Relaxed structures from a DFT study of interstitial B in InAlP2 (P-4m2)

They can include metastable forms and reference structures, such as a clean host or a free molecule. Learned potentials proposed many of the starting structures, and made any amorphous part.

A periodic cell (Al12BIn12P24, charge -1), relaxed in r2SCAN with forces of up to 0.15 eV/Å left:
49
Lattice="-4.0164 -8.0328 -5.6938 4.0164 -8.0328 5.6938 -8.0328 4.0164 5.6938" pbc="T T T"
Al -5.93 -6.058 -2.894
P -1.963 -8.067 -1.655
P -2.135 -12.003 -1.553
P -5.939 -8.073 -1.625
P -5.922 -4.062 -1.579
P -1.947 -4.056 -1.637
In -3.941 -8.078 -0.061
In -7.942 -4.116 -0.013
In -3.922 -4.067 -0.033
In -4.055 -12.02 0.066
P 0.127 -10.131 1.442
P -0.179 -6.077 1.412
P 0.024 -1.995 1.411
P 0.056 -14.082 1.459
P -3.724 -10.021 1.537
P -7.999 -6.154 1.512
P -4.036 -6.074 1.503
P -7.959 -2.055 1.499
P -3.981 -2.099 1.573
Al -5.776 -10.075 2.669
Al -10.054 -6.058 2.744
Al -1.788 -10.081 2.826
Al -6.005 -6.078 2.832
Al -2.065 -6.078 2.817
Al -1.925 -2.054 2.79
Al -9.982 -2.043 2.756
Al -5.992 -2.078 2.853
Al 1.481 -6.061 3.019
P -5.872 -12.073 4.08
P -5.905 -8.091 4.085
P -1.934 -8.073 4.129
P -5.956 -4.07 4.145
P -1.942 -4.063 4.074
P -5.922 -0.076 4.146
P 1.9 -8.145 4.153
In -8.007 -8.136 5.504
In -8.006 -4.108 5.617
In -7.98 -0.014 5.617
In -3.955 -8.028 5.684
In -3.911 -3.867 5.702
In -3.875 -0.258 5.72
In -0.01 -8.113 5.781
B -3.309 -2.084 6.965
P 0.069 -6.054 7.242
P -3.905 -5.99 7.219
P -4.335 -2.035 8.436
Al -5.947 -6.065 8.453
Al -1.915 -6.074 8.558
In -3.961 -3.958 11.189

A periodic cell (Al24BIn24P48, atomic moments summing to 0.4 μB), relaxed in r2SCAN:
97
Lattice="0 8.0328 11.3876 8.0328 -12.0491 0 8.0328 12.0491 0" pbc="T T T"
In 8.041 -4.088 0.021
In 3.971 -0.009 0.007
In 12.111 -0.02 0.003
In 8.049 -8.263 0.056
In 8.04 8.263 0.055
B 7.97 12.053 1.23
P 8.04 -6.149 1.532
P 8.043 -2.038 1.532
P 4.009 2.003 1.54
P 8.043 2.015 1.485
P 12.076 1.994 1.531
P 4.022 6.015 1.528
P 12.053 6.013 1.527
P 8.037 6.135 1.508
P 4 -2.015 1.552
P 12.074 -2.02 1.553
P 8.048 -10.247 1.775
P 8.041 10.255 1.784
Al 6.025 -6.047 2.829
Al 10.05 -6.043 2.831
Al 6.029 -2.011 2.822
Al 10.05 -2.01 2.829
Al 6.046 1.991 2.793
Al 10.039 1.987 2.791
Al 6.035 6.023 2.818
Al 10.037 6.018 2.817
Al 2.065 2.012 2.932
Al 14.023 2.004 2.915
Al 5.987 10.035 2.939
Al 10.092 10.036 2.947
P 6.031 -4.027 4.107
P 10.05 -4.026 4.114
P 6.032 0.002 4.112
P 10.059 0.004 4.117
P 6.063 3.994 4.082
P 10.011 3.988 4.082
P 2.041 0.01 4.199
P 14.047 0.006 4.19
P 2.048 4.033 4.166
P 14.032 4.024 4.158
P 6.022 7.994 4.153
P 10.053 7.989 4.152
In 8.043 0.018 5.65
In 11.992 3.968 5.649
In 8.039 -4.03 5.655
In 4.044 0.049 5.694
In 12.049 0.04 5.699
In 0.004 3.987 5.661
In 4.086 3.978 5.66
In 8.038 4.003 5.678
In 4.014 8.001 5.686
In 8.036 8.011 5.694
In 12.066 8.006 5.678
In 8.04 12.045 5.716
P 8.037 -6.051 7.192
P 8.036 -2.002 7.183
P 8.039 1.999 7.238
P 4.085 5.968 7.193
P 8.037 6.003 7.243
P 11.981 5.962 7.171
P 8.04 10.019 7.242
P 4.066 10.054 7.173
P 12.003 10.064 7.163
P 4.041 2.019 7.276
P 12.039 2.019 7.272
P 8.04 14.06 7.251
Al 5.973 -1.958 8.396
Al 10.093 -1.957 8.404
Al 2.066 5.941 8.405
Al 13.998 5.932 8.388
Al 10.031 6.009 8.547
Al 6.032 10.032 8.531
Al 10.043 10.033 8.535
Al 6.051 1.983 8.564
Al 10.028 1.99 8.559
Al 6.043 6.01 8.551
Al 6.035 14.068 8.552
Al 10.042 14.065 8.553
P 2.231 8.018 9.521
P 13.818 8.006 9.49
P 6.061 -0.057 9.833
P 10.029 -0.047 9.828
P 1.997 4.043 9.838
P 6.041 3.997 9.844
P 10.041 3.999 9.846
P 14.082 4.045 9.835
P 6.002 8.026 9.836
P 10.073 8.023 9.836
P 6.029 12.047 9.823
P 10.052 12.046 9.832
In 8.013 -4.037 10.489
In 4.018 4.016 11.378
In 12.064 4.016 11.376
In 8.038 8.01 11.352
In 4.017 12.038 11.368
In 12.07 12.034 11.367
In 8.038 12.113 11.375

A periodic cell (Al12BIn12P24, atomic moments summing to 0.5 μB), relaxed in r2SCAN with forces of up to 0.15 eV/Å left:
49
Lattice="-4.0164 -8.0328 -5.6938 4.0164 -8.0328 5.6938 -8.0328 4.0164 5.6938" pbc="T T T"
Al -5.96 -5.814 -2.883
P -2.004 -11.999 -1.564
P -1.981 -7.98 -1.597
B -5.764 -7.407 -1.582
P -1.995 -3.972 -1.578
P -6.008 -3.87 -1.564
P -6.14 -9.058 -1.004
In -4.003 -11.948 0.005
In -3.948 -7.847 -0.007
In -4.01 -3.969 -0.037
In -8.018 -3.937 -0.034
P 0.044 -13.974 1.494
P 0.02 -9.99 1.527
P -3.965 -9.929 1.539
P 0.014 -5.993 1.525
P -8.013 -5.943 1.536
P -4.032 -1.968 1.508
P -0.015 -1.971 1.547
P -8.014 -1.948 1.538
P -3.979 -5.918 1.59
Al -2.06 -2.27 2.737
Al -5.992 -9.972 2.822
Al -1.982 -9.961 2.834
Al -1.97 -6.096 2.84
Al -10.041 -5.986 2.837
Al -5.995 -5.962 2.841
Al -10.021 -1.952 2.814
Al -6.008 -1.963 2.832
Al 1.981 -6.006 2.883
P -6.021 -11.98 4.13
P -5.99 -7.966 4.111
P -1.974 -4.174 4.129
P -5.999 -3.956 4.126
P -6.018 0.063 4.104
P -1.971 -8.026 4.166
P 2.002 -8.008 4.153
In -7.999 -7.962 5.646
In -8.033 -11.995 5.688
In -3.995 -7.969 5.684
In 0.03 -7.948 5.724
In -8.003 -3.974 5.668
In -3.981 -3.969 5.68
In -8.027 0.039 5.672
In -4.169 0.025 5.809
P -3.997 -5.972 7.246
P 0.031 -5.925 7.245
P -4.06 -2.01 7.317
Al -6.012 -5.979 8.524
Al -1.978 -5.943 8.523

A periodic cell (Al12BIn12P24, charge -2, atomic moments summing to 0.5 μB), relaxed in r2SCAN with forces of up to 0.18 eV/Å left:
49
Lattice="-4.0164 -8.0328 -5.6938 4.0164 -8.0328 5.6938 -8.0328 4.0164 5.6938" pbc="T T T"
Al -2.011 -10.04 -2.777
Al -6.017 -6.179 -2.842
Al -2.014 -6.063 -2.763
P -6.099 -4.23 -1.585
P -1.954 -12.054 -1.496
P -1.998 -3.998 -1.536
P -5.936 -8.06 -1.441
P -2.032 -8.052 -1.449
In -4.112 -3.85 -0.108
In -7.989 -8.043 0.045
In -3.962 -12.104 0.053
In -8.017 -4.049 0.056
In -0.078 -8.02 0.183
In -3.918 -8.006 0.264
P 0.088 -5.851 1.502
P -4.122 -5.777 1.474
P 0.029 -14.078 1.573
P -3.997 -10.144 1.612
P 0.005 -10.104 1.623
P -8.037 -6.048 1.63
P -3.979 -2.018 1.646
P 0.011 -1.976 1.589
P -8.044 -2.085 1.67
Al -2.022 -5.527 2.6
Al -5.986 -10.061 2.883
P -2.221 -7.707 2.937
Al -6.004 -5.99 2.915
Al 2.028 -6.007 2.887
Al -6.002 -2.055 2.906
Al -1.984 -1.968 2.928
Al -2.013 -10.196 3.021
P -5.944 0.015 4.125
P -6.01 -12.078 4.17
P -5.909 -8.039 4.169
P 1.972 -8.039 4.153
P -1.974 -3.905 4.239
P -6.065 -4.02 4.266
B -1.972 -8.706 4.458
In -0.184 -8.14 5.628
In -7.954 0.108 5.628
In -3.774 -8.189 5.682
In -7.922 -8.028 5.713
In 4 -8.025 5.686
In -4.014 -4.052 5.747
P -3.96 -6.1 7.234
P 0.034 -6.123 7.206
P -3.996 -2.025 7.296
Al -5.979 -6.031 8.525
Al -1.947 -6.025 8.513

A periodic cell (Al24BIn24P48, charge -2, atomic moments summing to 0.5 μB), relaxed in r2SCAN with forces of up to 0.12 eV/Å left:
97
Lattice="0 8.0328 11.3876 8.0328 -12.0491 0 8.0328 12.0491 0" pbc="T T T"
In 8.068 -8.054 0
In 3.994 -0.041 0.009
In 8.019 -0.02 0.015
In 4.123 4.016 0.213
In 7.928 4.002 0.178
P 3.918 6.247 1.425
P 4.006 -2.072 1.54
P 8.02 -2.059 1.541
P 12.024 -1.965 1.532
P 8.096 6.198 1.46
P 8.029 10.074 1.54
P 8.032 -10.05 1.564
P 8.028 -6.047 1.551
P 4.025 1.896 1.607
P 7.989 1.922 1.618
P 12.026 2.01 1.564
P 12.041 6.002 1.551
Al 6.005 6.524 2.595
Al 6.017 -6.092 2.845
Al 10.049 -6.008 2.844
Al 6.01 -2.183 2.842
Al 10.021 -2.002 2.849
Al 14.045 2.027 2.841
Al 10.025 6.038 2.847
Al 10.036 10.045 2.845
Al 6.008 10.162 2.822
Al 2.019 1.995 2.86
Al 10.005 2.005 2.862
P 5.855 4.337 2.946
Al 6.007 1.814 3.062
P 10.033 -4.006 4.149
P 2.096 4.018 4.141
P 9.956 4.025 4.146
P 10.035 8.045 4.147
P 6.013 -4.133 4.169
P 6.007 -0.283 4.179
P 2.003 -0.014 4.168
P 10.019 -0.008 4.165
P 14.049 0.06 4.158
P 14.057 3.989 4.164
P 6.022 8.24 4.17
B 6.039 3.325 4.475
In 7.825 3.886 5.648
In 8.032 -4.017 5.705
In 4.024 -0.039 5.723
In 7.994 -0.02 5.716
In 12.032 -0.014 5.706
In 4.223 3.849 5.656
In 0.063 4 5.66
In 11.989 3.995 5.663
In 4.007 8.025 5.699
In 8.033 8.032 5.702
In 12.031 8.022 5.711
In 8.026 12.041 5.713
P 8.039 -6.044 7.223
P 4.037 5.966 7.158
P 7.987 5.975 7.17
P 12.025 5.998 7.23
P 8.036 -2.029 7.282
P 3.971 1.915 7.331
P 8.051 1.938 7.316
P 12.038 1.997 7.251
P 4.016 10.031 7.263
P 8.009 10.035 7.268
P 12.019 10.008 7.288
P 8.022 14.054 7.253
Al 2.05 6.019 8.463
Al 6.007 6.016 8.503
Al 9.975 6.025 8.468
Al 14.051 6.016 8.505
Al 6.014 -2.025 8.556
Al 10.05 -2.004 8.579
Al 6.015 1.949 8.556
Al 10.043 1.925 8.578
Al 6.009 10.039 8.587
Al 10.004 10.04 8.584
Al 6.012 14.041 8.554
Al 10.01 13.985 8.582
P 9.962 4.022 9.736
P 2.053 4.024 9.751
P 6.017 3.997 9.809
P 14.052 4.033 9.806
P 2.014 8 9.811
P 6.01 8.003 9.841
P 10.008 8.002 9.822
P 14.052 8.011 9.833
P 6.021 -0.039 9.881
P 10.137 -0.041 9.93
P 6.012 12.049 9.886
P 9.939 12.014 9.921
In 11.957 4.155 11.243
In 8.095 16.171 11.276
In 8.044 -3.999 11.37
In 4.01 3.977 11.361
In 8.02 3.983 11.368
In 12.023 8.064 11.367
In 12.007 12.033 11.384

A periodic cell (Al12BIn12P24, charge -1), relaxed in r2SCAN with forces of up to 0.11 eV/Å left:
49
Lattice="-4.0164 -8.0328 -5.6938 4.0164 -8.0328 5.6938 -8.0328 4.0164 5.6938" pbc="T T T"
Al -6.019 -6.166 -2.858
Al -2.011 -10.044 -2.79
Al -2.009 -6.059 -2.802
P -6.078 -4.248 -1.554
P -1.958 -12.05 -1.499
P -5.977 -8.054 -1.471
P -2.017 -8.044 -1.48
P -2 -4.018 -1.547
In -4.073 -3.952 -0.07
In -3.954 -12.064 0.055
In -8.008 -8.043 0.05
In -8.025 -4.057 0.053
In -3.957 -8.036 0.151
In -0.082 -8.037 0.174
P -4.083 -5.893 1.531
P 0.081 -5.866 1.505
P 0.019 -14.091 1.56
P -3.981 -10.1 1.623
P -0.005 -10.12 1.617
P -8.034 -6.049 1.628
P -8.03 -2.065 1.625
P -4.001 -2.05 1.613
P 0.01 -1.994 1.574
Al -2.002 -5.474 2.643
Al -5.983 -10.052 2.892
Al -6.016 -6.004 2.93
Al 2.015 -6.01 2.899
Al -6.011 -2.057 2.9
Al -1.991 -1.953 2.891
Al -2.005 -10.226 3.025
P -1.98 -7.676 2.986
P -5.948 0.01 4.116
P -6.017 -12.07 4.175
P 1.937 -8.051 4.161
P -5.903 -8.041 4.191
P -6.067 -4.022 4.256
P -1.987 -3.848 4.26
B -1.996 -8.709 4.445
In -7.962 0.091 5.615
In -3.787 -8.118 5.71
In -0.192 -8.119 5.675
In -7.933 -8.046 5.714
In 3.985 -8.039 5.678
In -4.035 -4.014 5.758
P -3.969 -6.06 7.247
P 0.015 -6.092 7.207
P -4 -2.008 7.317
Al -6.003 -6.04 8.529
Al -1.959 -6.014 8.53

A periodic cell (Al24BIn24P48, charge -1), relaxed in r2SCAN:
97
Lattice="0 8.0328 11.3876 8.0328 -12.0491 0 8.0328 12.0491 0" pbc="T T T"
In 4.087 4.012 0.11
In 7.95 4.01 0.128
P 3.947 6.184 1.449
P 8.102 6.192 1.446
P 8.047 -10.033 1.547
P 8.038 -6.038 1.541
P 8.03 -2.052 1.522
P 4.011 -2.048 1.519
P 12.035 -1.967 1.513
P 12.034 2.014 1.54
P 12.045 6.011 1.535
P 8.038 10.085 1.519
P 4.043 1.938 1.583
P 8.007 1.93 1.58
Al 6.021 6.582 2.602
Al 6.021 -6.08 2.827
Al 10.049 -6.008 2.844
Al 6.017 -2.174 2.814
Al 10.03 -1.998 2.826
Al 2.033 2.011 2.844
Al 10.015 2.009 2.837
Al 14.054 2.043 2.818
Al 10.032 6.046 2.837
Al 10.043 10.055 2.826
Al 6.018 10.187 2.801
Al 6.025 1.804 3.013
P 6.053 4.377 2.977
P 6.023 -4.12 4.146
P 10.036 -3.998 4.131
P 6.017 -0.272 4.149
P 2.014 -0.001 4.14
P 10.035 -0.003 4.136
P 14.056 0.08 4.137
P 2.115 4.025 4.146
P 9.944 4.026 4.136
P 14.059 4.003 4.147
P 10.046 8.054 4.129
P 6.022 8.282 4.173
B 6.009 3.33 4.431
In 0.059 4.012 5.649
In 11.994 4.011 5.647
In 8.034 -4.015 5.689
In 4.03 -0.033 5.693
In 8.01 -0.032 5.68
In 12.042 0.003 5.684
In 4.224 3.938 5.68
In 7.832 3.928 5.65
In 12.044 8.035 5.691
In 3.999 8.06 5.688
In 8.049 8.057 5.683
In 8.038 12.054 5.685
P 8.041 -6.035 7.214
P 12.045 2.012 7.227
P 4.048 6.014 7.171
P 7.991 6.001 7.156
P 12.033 6.012 7.211
P 8.022 10.053 7.247
P 8.029 14.063 7.229
P 8.043 -2.022 7.26
P 3.992 1.949 7.27
P 8.041 1.95 7.257
P 12.03 10.022 7.265
P 4.021 10.056 7.251
Al 6.02 -2.013 8.535
Al 6.017 1.97 8.53
Al 10.046 1.963 8.534
Al 2.043 6.031 8.466
Al 6.022 6.034 8.508
Al 9.994 6.025 8.458
Al 14.052 6.028 8.494
Al 10.023 14.009 8.541
Al 6.021 14.056 8.528
Al 10.052 -1.997 8.556
Al 6.022 10.05 8.56
Al 10.017 10.053 8.559
P 2.059 4.027 9.745
P 9.985 4.023 9.743
P 6.024 4.006 9.798
P 14.056 4.037 9.793
P 2.026 8.017 9.803
P 6.025 8.023 9.826
P 10.018 8.01 9.796
P 14.059 8.025 9.816
P 6.023 -0.02 9.85
P 10.1 -0.013 9.881
P 9.964 12.036 9.885
P 6.025 12.061 9.855
In 11.986 4.123 11.261
In 12.029 8.063 11.346
In 8.093 16.18 11.262
In 8.05 -3.983 11.353
In 8.054 -0.006 11.374
In 4.018 3.992 11.353
In 8.028 3.99 11.355
In 4.014 8.016 11.38
In 8.036 8.009 11.379
In 12.016 12.043 11.366

A periodic cell (Al12BIn12P24, atomic moments summing to 0.4 μB), relaxed in r2SCAN with forces of up to 0.18 eV/Å left:
49
Lattice="-4.0164 -8.0328 -5.6938 4.0164 -8.0328 5.6938 -8.0328 4.0164 5.6938" pbc="T T T"
Al -2.002 -10.047 -2.797
Al -6.024 -6.091 -2.846
Al -2.023 -6.055 -2.785
P -1.956 -12.055 -1.512
P -6.005 -8.024 -1.492
P -2.014 -8.05 -1.485
P -6.082 -4.129 -1.54
P -2.003 -4.015 -1.537
In -4.062 -3.954 -0.056
In -3.956 -12.082 0.027
In -8.016 -8.052 0.056
In -3.995 -8.051 0.083
In -0.028 -8.044 0.096
In -8.043 -4.056 0.068
P -4.074 -5.936 1.511
P 0.082 -5.906 1.492
P 0.012 -14.073 1.576
P -4.006 -10.096 1.587
P 0.014 -10.098 1.593
P -8.025 -6.057 1.623
P -3.995 -2.066 1.634
P 0.014 -1.992 1.581
P -8.043 -2.082 1.655
Al -1.997 -5.503 2.574
Al -2.007 -10.168 2.922
Al -5.996 -10.063 2.887
Al -6.01 -6.022 2.915
Al 2.021 -6.019 2.896
Al -6.014 -2.05 2.908
Al -1.98 -1.95 2.897
P -1.963 -7.749 3.047
P -5.958 0.004 4.129
P -6.022 -12.068 4.182
P -5.915 -8.052 4.182
P 1.956 -8.051 4.167
P -6.032 -4.035 4.226
P -1.984 -3.893 4.225
B -2.002 -8.607 4.567
In -7.967 0.093 5.629
In -7.944 -8.053 5.709
In -0.093 -8.13 5.737
In 3.993 -8.03 5.701
In -4.017 -4.031 5.749
In -3.888 -8.139 5.775
P 0.007 -6.073 7.227
P -3.972 -6.061 7.259
P -4.002 -2.027 7.304
Al -5.999 -6.038 8.543
Al -1.969 -6.018 8.55

A periodic cell (Al12BIn12P24, charge -3), relaxed in r2SCAN with forces of up to 0.15 eV/Å left:
49
Lattice="-4.0164 -8.0328 -5.6938 4.0164 -8.0328 5.6938 -8.0328 4.0164 5.6938" pbc="T T T"
Al -1.997 -10.053 -2.768
Al -6.031 -6.151 -2.836
Al -2.028 -6.082 -2.722
P -6.121 -4.144 -1.653
P -1.963 -12.068 -1.492
P -5.938 -8.054 -1.458
P -1.985 -3.989 -1.536
P -2.041 -8.072 -1.419
In -4.141 -3.756 -0.18
In -12.021 -4.002 0.011
In -7.969 -8.054 0.058
In -0.011 -8.031 0.12
In -7.975 -4.069 0.073
In -3.937 -7.979 0.284
P -4.149 -5.688 1.349
P 0.116 -5.921 1.532
P 0.027 -14.071 1.598
P -4 -10.148 1.563
P 0.017 -10.067 1.628
P -3.983 -1.961 1.609
P 0.027 -1.985 1.594
P -8.004 -6.07 1.656
P -8.051 -2.155 1.756
Al -2.05 -5.647 2.533
Al -5.95 -10.054 2.892
Al -5.901 -6.035 2.899
Al -5.972 -2.07 2.915
Al -1.993 -1.969 2.907
Al -2.025 -10.062 2.982
P -2.791 -7.643 3.073
P -1.964 -3.955 4.148
P -5.972 -12.078 4.188
P -5.868 -8.049 4.206
P 2.027 -8.03 4.171
P -6 -4.053 4.25
P -5.944 -0.003 4.155
B -2.029 -8.646 4.475
In -0.2 -8.092 5.541
In -7.924 -8.024 5.709
In -3.949 -4.091 5.727
In 0.014 -4.088 5.726
In -7.961 0.069 5.67
In -3.758 -8.258 5.804
P 0.03 -6.128 7.202
P -3.94 -6.105 7.26
P -3.951 -2.051 7.286
Al -5.956 -6.008 8.535
Al -1.93 -6.034 8.537
Al -5.952 -2.004 8.575

A periodic cell (Al24BIn24P48, charge -3), relaxed in r2SCAN with forces of up to 0.10 eV/Å left:
97
Lattice="0 8.0328 11.3876 8.0328 -12.0491 0 8.0328 12.0491 0" pbc="T T T"
In 8.003 -4.069 0.044
In 3.986 -3.997 0.021
In 12.043 -4.017 0.013
In 12.039 0.001 0.008
In 3.997 3.994 0.001
In 8 4.156 0.026
In 8.031 -8.29 0.06
In 2.835 0.006 0.597
B 8.577 12.037 1.203
P 8.017 6.279 1.44
P 8.019 -6.146 1.543
P 8.008 -1.995 1.524
P 8.001 2.03 1.47
P 3.952 -2.053 1.642
P 12.061 -2 1.577
P 12.03 2.009 1.554
P 3.957 2.061 1.622
P 4.004 6.02 1.556
P 12.021 6.018 1.558
P 8.059 -10.278 1.72
P 8.079 10.33 1.978
Al 6.005 -6.039 2.845
Al 5.998 -1.999 2.83
Al 10.013 -1.995 2.824
Al 6.014 2.005 2.798
Al 9.98 2.006 2.795
Al 9.96 6.036 2.804
Al 6.067 6.06 2.796
Al 10.025 -6.023 2.86
Al 14.035 2.003 2.873
Al 2.002 2.082 2.991
Al 5.994 10.076 2.982
Al 10.079 9.985 3.088
P 6.017 -4.019 4.134
P 10.021 -4 4.131
P 6.014 0.013 4.119
P 10.006 0.017 4.109
P 6.057 4.022 4.079
P 9.982 4.006 4.09
P 14.032 4.012 4.146
P 2.041 0.044 4.243
P 14.018 0.056 4.208
P 2.006 4.086 4.234
P 10.034 7.93 4.245
P 5.998 8.015 4.171
In 11.984 3.997 5.648
In 8.019 -4.038 5.699
In 4.038 0.049 5.721
In 8.009 0.012 5.674
In 12.006 0.059 5.673
In 4.086 4.011 5.669
In 8.011 4.03 5.698
In 16.027 4.021 5.717
In 3.989 8.019 5.72
In 7.998 8.015 5.737
In 12.063 7.997 5.727
In 8.03 12.054 5.723
P 8.004 -1.993 7.215
P 4.05 5.977 7.208
P 11.995 5.968 7.22
P 4.037 10.101 7.169
P 12 10.063 7.201
P 7.993 -6.038 7.259
P 4.044 2.026 7.273
P 8.013 2.011 7.25
P 11.995 2.023 7.256
P 7.987 6.007 7.285
P 7.992 10.036 7.266
P 8.009 14.061 7.276
Al 10.069 -1.966 8.44
Al 5.958 -1.96 8.478
Al 2.033 5.964 8.49
Al 10.006 6.018 8.549
Al 13.986 5.98 8.529
Al 10.008 10.018 8.543
Al 6.026 2.034 8.594
Al 10.005 2.012 8.575
Al 5.986 6.115 8.614
Al 5.983 9.949 8.593
Al 5.975 14.038 8.557
Al 10.049 14.043 8.553
P 2.36 8.058 9.473
P 13.838 8.074 9.63
P 10.009 -0.023 9.837
P 2.034 3.975 9.814
P 14.003 3.976 9.823
P 6.004 12.025 9.833
P 10.014 12.03 9.838
P 6.032 -0.01 9.854
P 6.012 4.048 9.869
P 10.008 4.018 9.871
P 5.758 8.036 9.941
P 10.005 8.016 9.854
In 0.044 7.437 10.473
In 8.026 16.69 11.242
In 7.872 8.041 11.277
In 12.032 12.049 11.379

A periodic cell (Al24BIn24P48, charge -3), relaxed in r2SCAN with forces of up to 0.12 eV/Å left:
97
Lattice="0 8.0328 11.3876 8.0328 -12.0491 0 8.0328 12.0491 0" pbc="T T T"
In 8.007 0.029 0.02
In 7.93 4.022 0.154
In 4.186 4.062 0.279
P 3.911 6.36 1.323
P 8.073 -6.028 1.543
P 4.016 -2.068 1.521
P 8.029 -2.027 1.529
P 12.039 -1.928 1.502
P 12.066 6.014 1.534
P 8.104 6.187 1.47
P 8.045 10.097 1.518
P 8.047 -10.025 1.557
P 4.024 1.89 1.573
P 7.969 1.976 1.63
P 12.03 2.038 1.552
Al 5.99 6.462 2.542
Al 6.052 -6.079 2.82
Al 10.139 -6.01 2.818
Al 6.019 -2.143 2.836
Al 10.042 -1.981 2.822
Al 10.007 2.038 2.85
Al 14.054 2.052 2.825
Al 10.054 6.055 2.829
Al 10.05 10.064 2.83
Al 6.022 10.17 2.798
Al 2.041 2.021 2.852
P 5.343 4.415 3.044
Al 5.988 1.906 3.06
P 6.042 -4.11 4.142
P 10.059 -3.991 4.116
P 10.026 0.015 4.146
P 14.059 0.074 4.135
P 2.13 4.032 4.145
P 9.99 4.051 4.129
P 10.058 8.064 4.129
P 6.034 8.226 4.105
P 6.01 -0.227 4.157
P 2.013 0.007 4.155
P 14.069 4.01 4.151
B 6.008 3.389 4.478
In 7.818 3.908 5.581
In 0.091 4 5.637
In 8.068 -4.008 5.678
In 4.034 -0.018 5.714
In 7.999 0.001 5.702
In 12.045 0.003 5.69
In 4.219 3.819 5.721
In 12.008 4.018 5.656
In 4.038 8.011 5.659
In 12.058 8.04 5.688
In 8.029 8.052 5.657
In 8.034 12.055 5.699
P 7.987 6.003 7.127
P 8.048 -6.029 7.193
P 12.04 2.015 7.237
P 4.039 5.98 7.164
P 12.03 6.025 7.219
P 4.026 10.031 7.23
P 8.015 10.043 7.247
P 8.015 14.064 7.247
P 8.056 -2.016 7.26
P 8.059 1.968 7.288
P 12.03 10.021 7.274
P 3.955 1.886 7.382
Al 2.047 6.031 8.447
Al 9.955 6.067 8.432
Al 6.03 -2.008 8.536
Al 6.032 1.963 8.545
Al 6.024 6.033 8.484
Al 14.071 6.046 8.473
Al 6.012 14.057 8.541
Al 10.069 -1.982 8.569
Al 10.041 1.935 8.566
Al 6.012 10.06 8.565
Al 10.009 10.055 8.566
Al 9.991 13.986 8.592
P 2.045 4.035 9.746
P 9.944 4.063 9.683
P 6.029 4.014 9.796
P 14.077 4.068 9.768
P 2.011 8.009 9.788
P 6.016 8.022 9.823
P 10.002 8.028 9.819
P 14.059 8.033 9.815
P 6.047 -0.025 9.868
P 10.182 -0.026 9.928
P 9.94 12.019 9.921
P 6.012 12.067 9.866
In 11.959 4.235 11.154
In 4.018 3.984 11.34
In 12.028 8.103 11.349
In 8.093 16.168 11.287
In 8.051 -3.968 11.357
In 8.101 -0.001 11.37
In 8.038 4.005 11.36
In 3.99 7.992 11.377
In 12.024 12.049 11.363

A periodic cell (Al12BIn12P24, charge +1), relaxed in r2SCAN with forces of up to 0.16 eV/Å left:
49
Lattice="-4.0164 -8.0328 -5.6938 4.0164 -8.0328 5.6938 -8.0328 4.0164 5.6938" pbc="T T T"
Al -5.951 -6.099 -3
Al -2.084 -10.012 -2.708
Al -2.064 -6.04 -2.718
P -6.05 -7.987 -1.56
P -1.995 -12.065 -1.54
P -2.021 -4.001 -1.514
P -2.05 -8.018 -1.442
In -8.056 -4.032 -0.95
In -4.081 -8.003 0.036
In -8.053 -7.786 0.013
In -4.051 -4.007 0.035
In -0.016 -4.007 0.04
B -8.027 -4.006 1.215
P 0.097 -14.112 1.478
P -4.026 -10.046 1.513
P 0.062 -10.03 1.481
P -4.054 -6.006 1.585
P -0.022 -6.012 1.585
P -4.032 -1.984 1.553
P 0.004 -1.989 1.584
P -8.027 -5.791 1.787
P -8.005 -2.22 1.78
Al -6.093 -9.982 2.69
Al -1.951 -9.995 2.704
Al -2.035 -6.029 2.867
Al -2.03 -1.992 2.861
Al -5.95 -6.01 3.007
Al -5.925 -1.996 2.992
P -6.26 -12.082 3.776
P -1.782 -12.066 3.848
P -6.014 -8.106 4.129
P -2.016 -8.083 4.112
P 2.048 -8.051 4.088
P -2.016 -4.011 4.138
P -5.982 -3.996 4.23
P -6.044 0.069 4.165
In 0.027 -8.065 5.615
In -7.985 3.966 5.65
In -4.014 -8.28 5.688
In -8.011 -8.049 5.683
In -8.015 -3.971 5.716
In -3.976 -4.017 5.744
In -0.004 -4.03 5.67
P -4.057 -6.166 7.13
P -4.074 -1.879 7.142
P 0.021 -6.066 7.174
Al -2.052 -6.127 8.363
Al -6.004 -6.054 8.514
Al -6.021 -1.997 8.524

A periodic cell (Al12BIn12P24, charge +3), relaxed in HSE06 with forces of up to 0.14 eV/Å left:
49
Lattice="-4.0164 -8.0328 -5.6938 4.0164 -8.0328 5.6938 -8.0328 4.0164 5.6938" pbc="T T T"
P -4.016 -6.179 -3.994
Al -6.174 -5.857 -2.892
B -4.016 -7.433 -2.502
P -5.746 -7.951 -1.738
P -2.27 -7.951 -1.733
P -2.057 -12.046 -1.596
P -1.99 -3.946 -1.586
P -6.019 -3.952 -1.539
In -8.039 -3.957 -0.03
In -3.988 -3.985 -0.039
In -8.141 -7.982 0.084
In -4.032 -8.008 0.273
P 0.017 -2.095 1.43
P -0.027 -5.983 1.508
P -8.017 -5.947 1.53
P -7.954 -1.951 1.484
P -3.981 -1.981 1.496
P -4.029 -10.099 1.575
P -0.035 -10.084 1.561
P -4.029 -5.918 1.587
Al -10.071 -6.065 2.736
Al -1.966 -2.057 2.725
Al -6.048 -10.035 2.84
Al -2.008 -5.979 2.848
Al -5.971 -1.991 2.793
Al -9.887 -1.85 2.787
Al -2.036 -10 2.871
Al -6.044 -6.007 2.86
P -5.932 0.028 4.049
P -6.018 -12.022 4.127
P -5.997 -8.036 4.13
P -2.002 -7.983 4.111
P 1.993 -7.989 4.1
P -6.105 -3.987 4.106
P -2.043 -3.968 4.111
In -8.047 -7.879 5.537
In -4.057 -3.993 5.639
In -0.046 -3.99 5.635
In -7.971 -0.048 5.566
In -3.981 -7.968 5.666
In -0.002 -8.013 5.651
In -7.961 -4.013 5.788
P -4.02 -5.972 7.196
P -0.056 -5.987 7.162
P -4.001 -2 7.192
Al -5.996 -5.972 8.5
Al -2.022 -5.966 8.491
Al -6.022 -1.994 8.48
In -4.026 -4.119 11.288
